Crystal	Symmetry	Case	Method	Result
SnSi4	Pnma	temperature: 300	self-consistent phonons (a learned potential corrected by r²SCAN+rVV10, on DFT's structure as the potential relaxed it when warm)	lowest static frequency in the superlattice at 300 K by SCPH in a potential corrected to r2SCAN 28 cm⁻¹; static frequency of the softest mode that doubles the cell at 300 K by SCPH in a potential corrected to r2SCAN 28 cm⁻¹; static frequency of the lowest optical mode at Γ at 300 K by SCPH in a potential corrected to r2SCAN 48 cm⁻¹; anharmonicity σ at 300 K by SCPH in a potential corrected to r2SCAN+rVV10 0.16; volume at 300 K by SCPH in a potential corrected to r2SCAN 22.68 Å³ per atom; vibrational free energy at 300 K by SCPH in a potential corrected to r2SCAN 18.4 meV per atom
Ca2SF2	P-3m1	temperature: 300	self-consistent phonons (a learned potential corrected by r²SCAN, on DFT's structure as the potential relaxed it when warm)	lowest static frequency in the superlattice at 300 K by SCPH in a potential corrected to r2SCAN 51 cm⁻¹; static frequency of the softest mode that doubles the cell at 300 K by SCPH in a potential corrected to r2SCAN 90 cm⁻¹; static frequency of the lowest optical mode at Γ at 300 K by SCPH in a potential corrected to r2SCAN 152 cm⁻¹; anharmonicity σ at 300 K by SCPH in a potential corrected to r2SCAN 0.27; volume at 300 K by SCPH in a potential corrected to r2SCAN 17.57 Å³ per atom; vibrational free energy at 300 K by SCPH in a potential corrected to r2SCAN 7.0 meV per atom